Calculated properties

| Compound | Space group | Case | Theory | Remark | Result |
|---|---|---|---|---|---|
| BiFeLa3 | R3m | - | PBEsol | - | density of states within about 0.4 eV of the Fermi level 0.772 states/eV per atom |
| Zn2Au2LaBa | P-3m1 | - | PBEsol | - | density of states within about 0.2 eV of the Fermi level 0.635 states/eV per atom; shear modulus (Hill average) 17.57 GPa; Young's modulus (Hill average) 47.79 GPa; elastic constant C11 97.11 GPa; elastic constant C12 61.95 GPa; elastic constant C13 41.06 GPa |
| NbScO4 | Cmc21 | biaxially strained by +2.4% in the (001) plane | r2SCAN | - | energy relative to the unstrained cell 12.26 meV/atom; mean in-plane stress, positive in tension 6.289 GPa |
| MgIrGa | I4mm | - | LDA | without LO-TO splitting | highest zone-center phonon 330 cm-1 |
| MgMoSe4 | C2/c | - | LDA | - | volume 23.1 Å³/atom |
| Al2CuAg | Pmm2 | lattice fixed to that of AgCuZn2 | r2SCAN+rVV10 | - | calculated band gap 0.00 eV |
| SnZn2Mg2SiO8 | C2/m | - | r2SCAN+rVV10 | - | volume 10.4 Å³/atom |
| L12 Ni3Si | - | - | LDA | - | volume 10.1 Å³/atom |
| Ba2TiMnSe6 | P-3m1 | +1.5% biaxial strain in the (0001) plane | r2SCAN | not the ground state | volume 26.7 Å³/atom |
| RuFeCaGe2 | I-4m2 | - | PBEsol | - | density of states within about 0.2 eV of the Fermi level 0.737 states/eV per atom; spin polarisation near the Fermi level -52.13 %; shear modulus (Hill average) 49.45 GPa; Young's modulus (Hill average) 129.2 GPa; elastic constant C11 172.9 GPa; elastic constant C12 74.68 GPa |
| Al2GaZr | I4/mmm | at a pressure of 15 GPa | r2SCAN | - | change in volume -10.31 % |
| Cd4MgSe5 | R3m | - | r2SCAN | - | calculated band gap 1.29 eV |
| AuNa2Cl | Fm-3m | - | HSE06 | - | density 4.907 g/cm³; mean distance to the nearest neighbour 3.128 Å; lattice constant a 7.223 Å; mean distance from the Na site to its 8 nearest neighbours 3.128 Å |
| Au4Cr | I4/m | - | PET-OMat-S (machine-learned potential) | not the ground state | formation energy 0.00 eV/atom |
| MgSe | R3m | - | PBEsol | - | elastic constant C33 71.95 GPa; elastic constant C44 13.46 GPa; Poisson's ratio (Hill average) 0.360; longitudinal speed of sound in a polycrystal 4.545 km/s; transverse speed of sound in a polycrystal 2.123 km/s; elastic Debye temperature 239.8 K |
| AlPd5 | C2/m | - | HSE06 | without LO-TO splitting | highest zone-center phonon 235 cm-1 |
| WP2 | Cmc21 | biaxially strained by -1% in the (100) plane | WC | - | density of states within about 0.2 eV of the Fermi level 0.186 states/eV per atom |
| AlNaCs2Cl6 | Fm-3m | - | r2SCAN | - | lattice constant a 10.27 Å; density 3.242 g/cm³; mean distance to the nearest neighbour 2.647 Å |
| Ge5SiN8 | F-43m | biaxially strained by -0.75% in the (111) plane | HSE06 | - | calculated smallest direct gap 3.318 eV |
| CdSr2O3 | P-3m1 | - | RPA@r2SCAN | - | formation energy -2.43 eV/atom |
| VMo7 | P4/mmm | - | PBEsol | - | resistivity at 300 K 6.2 μΩ cm |
| K5H4Br | Immm | - | LDA | - | hole mass (harmonic mean over directions) 2.716 m_e |
| Zn4CdMgTe6 | P3m1 | - | DD-r2SCANH | - | calculated band gap 2.27 eV |
| Sc2MgSiN4 | I-42m | - | PBEsol | - | volume 12.5 Å³/atom |